At the HSE06 level, Mg1 Pb4 Se5 in No. 12 shows a calculated lowest direct bandgap of 1.318 eV. At the r²SCAN level, Cs4 Cu1 Rb1 Sb2(10-10) in No. 166 (9.1 Å film) shows an electron work function of 1.4 eV. According to HSE06, Au2 Y3 Zn1(110) in No. 123 (12.6 Å film) has an electron work function of 3.4 eV. At the GGA-PBEsol level, Ge1 Mg1 O6 Y2(11-20) in No. 148 (8.1 Å film) shows a VBM depth below vacuum of 6.3 eV. According to MGGAC, Bi at the Mg position (Bi_Mg) in ordered Mg0.25Cd0.25Zn0.5O in No. 111 (1 in 4) has a calculated largest energy gap near the Fermi level of 1.806 eV and a calculated E_LUMO − E_HOMO of 0.000 eV. According to r²SCAN, In1 Ni2 Sn2 in No. 59 (remark: doubtful) has an electronic DOS in a window of about ±0.2 eV centered on the Fermi energy of 0.319 states/eV per atom. At the GGA-PBEsol level, ordered Cd0.875Zn0.125S0.25Se0.75 in No. 6 shows a calculated largest energy gap near the Fermi level of 0.603 eV and a calculated E_LUMO − E_HOMO of 0.603 eV. At the r²SCAN level, La1 Mg1 Pd1 Si2(100) in No. 119 (8.3 Å film) shows an electron work function of 3.7 eV. At the HSEsol level, Ge7 Si4 Sn3 in No. 146 shows a calculated largest energy gap near the Fermi level of 1.008 eV and a calculated E_LUMO − E_HOMO of 1.008 eV. According to PET-OMat-S (machine-learned potential), Hg at the Ga position (Hg_Ga) in Al1 Ba1 Ga1 in No. 129 (1 in 8) has a substitution energy E_sub of 0.2 eV. According to PBEsol+DMFT, a neutral missing Hf atom (v_Hf) (site 1 of 2) in C3 Hf4 N3 Nb2 in No. 10 (24-atom cell) has a largest persistent d-electron local moment in the paramagnet of 0.107 Bohr magnetons and a maximum equal-time d-shell moment of 1.641 Bohr magnetons. At the GGA-PBEsol level, Mo7 N8 Ti1 in No. 187 shows an electronic DOS in a window of about ±0.4 eV centered on the Fermi energy of 0.409 states/eV per atom, a G_VRH of 230.2 GPa, a Young's modulus (Voigt–Reuss–Hill average) of 571.4 GPa, a stiffness matrix element C11 of 630.5 GPa, a stiffness matrix element C12 of 210.2 GPa and a stiffness matrix element C13 of 215.3 GPa. According to r²SCAN+D3(BJ), gamma′-GaSe has a lattice parameter a of 3.765 angstrom, a lattice parameter c of 24.05 angstrom, a ρ of 5.018 g/cm³, a mean nearest-neighbour distance of 2.441 angstrom and a mean Ga–neighbor distance (4 nearest neighbors) of 2.450 angstrom. In experiments on GaSe (phase not stated), the density is 5.03 g/cm³ (298 K). At the B1WC level, Ga1 La3 Mn1 S7 in No. 173 (remark: not the ground state) shows a magnetic moment per atom of 0.4 μB/atom. According to GGA-PBEsol, Pb at the Tl position (Pb_Tl) in F6 Tc1 Tl2 in No. 164 (1 in 6) (remark: doubtful: the average over energy may be far from the value at the Fermi level itself, and can even change the other way) has an electronic DOS in a window of about ±0.4 eV centered on the Fermi energy of 0.919 states/eV per atom. At the GGA-PBEsol level, Al1 Ti5 Zn4 in No. 123 shows a magnetic moment per atom of 0.0 μB/atom. According to r²SCAN, neutral antisite Ga on the Sb sublattice (Ga_Sb) (next to 3 Al and 1 Ga) in ordered Ga0.25Al0.75As0.5Sb0.5 in No. 160 (32-atom cell) has a mean outward relaxation of the nearest neighbours around the defect of -0.115 angstrom and a greatest distance moved by any host atom of 0.128 angstrom. According to r²SCAN, P at the Se position (P_Se) (site 3 of 3) in B1 Sc6 Se5 in No. 12 (1 in 15) has a lattice parameter a of 6.627 angstrom, a cell length b of 11.41 angstrom, a lattice parameter c of 6.575 angstrom, an average nearest-neighbor distance at the 6-coordinate dopant site of 2.675 angstrom and a relative change in volume per atom of -0.613 %. According to HSE06, SnGeAs4Te8 in C2/m has a calculated band-gap energy of 0.4 eV. According to r²SCAN, a sheet of LaTlI has a VBM depth below vacuum of 4.1 eV. According to GGA-PBEsol, Cu2 Mg1 Se3 Si1 Te1(010) in No. 8 (4.1 Å film) has an electron affinity χ of 3.8 eV. According to GGA-PBEsol, neutral antisite Mo on the Te sublattice (Mo_Te) (next to 1 Mo and 2 W) in a sheet of Mo1 S4 Te2 W2 (27-atom cell) has a calculated largest energy gap near the Fermi level of 0.380 eV and a calculated E_LUMO − E_HOMO of 0.380 eV. According to WC, Al1 Pt9 Ta2 in No. 123 has an electronic DOS in a window of about ±0.4 eV centered on the Fermi energy of 0.651 states/eV per atom. According to GGA-PBEsol, Mn3Fe2Ge3 in Fmmm has a speed of sound (shear waves, polycrystal) of 3.536 km s⁻¹ and an elastic Debye temperature θ_D of 521.7 K.